DFT results

1. CsLiCdS2 (I-4m2, No. 119): WC me* 0.24 m₀
2. AlGaO2Cl2 (Pmm2, No. 25): optB88-vdW me* 0.42 m₀
3. Al5PSb4 (R3m): PBEsol (remark: doubtful: the gap is so narrow that the bands may be inverted) me* 0.14 m₀
4. BaSr3CaO5 (Cm): r2SCAN+D3(BJ) me* 0.54 m₀
5. Pd3Nb2O8 (P-1): rVV10 me* 1.68 m₀
6. Ag2ZnSiTe4 (I-4, No. 82): r2SCAN+D4 me* 0.11 m₀
7. CdMg2Zn2S2Te3 (Cm, No. 8): WC me* 0.13 m₀
8. Sb4S4I3Cl (Cm): r2SCAN+D3(BJ) me* 0.44 m₀
9. NaGaS2 (P-3m1, No. 164): PBEsol me* 0.44 m₀
10. BaMgOS (P63mc, No. 186): PBEsol+D3(BJ) me* 0.30 m₀
11. Mg3Zn3Se4Te2 (P3m1, No. 156): LDA me* 0.13 m₀
12. NaSbOCl4 (C2/m, No. 12): r2SCAN+D3(BJ) me* 0.49 m₀
13. In3Al2As4Sb (Imm2): HISS+SOC me* 0.09 m₀
14. TaNb3Co4Si4 (P-43m): LDA me* 0.20 m₀
15. CaHfN2 (I41/amd, No. 141): r²SCAN me* 0.18 m₀
16. Li2CaMgBr4Cl2 (P1, No. 1): PBEsol me* 0.35 m₀
17. BaHN (Pnma, No. 62): r2SCAN+D3(BJ) me* 0.59 m₀
18. Cs3NaAu4 (Pm-3m): r²SCAN me* 0.33 m₀
19. Mg4Cd3O7 (I4/mmm): AM05 me* 0.29 m₀
20. Rb2P5N (Fmmm, No. 69): r2SCAN+D3(BJ) (remark: doubtful) me* 0.85 m₀
21. MgZn6O7 (Imm2): PBEsol me* 0.17 m₀
22. RbCdIrI4Cl2 (C2, No. 5): r²SCAN me* 1.65 m₀
23. CsK4CuO2Se (P4/mmm): r2SCAN+D3(BJ)-ATM (remark: doubtful) me* 0.79 m₀
24. SnZnS2 (C2, No. 5): HSE06 me* 0.42 m₀
25. ScZnPO (R-3m): PBEsol me* 0.99 m₀
26. Ba3SiS4O (R3m, No. 160): r²SCAN me* 0.73 m₀
27. KPbIrH6 (P3m1, No. 156): r²SCAN me* 0.72 m₀
28. PbZnTe2 (P3m1): MVS me* 0.33 m₀
29. MgTa2O6 (C2/m, No. 12): HSE12s+SOC (remark: doubtful) me* 1.51 m₀
30. Cd2Nb2S7 (C2/m): r²SCAN me* 0.44 m₀
31. BePbZnCdS4 (I-4, No. 82): vdW-DF3-opt1 me* 0.55 m₀
32. InAl2AsSb2 (P3m1, No. 156): HSE06 me* 0.10 m₀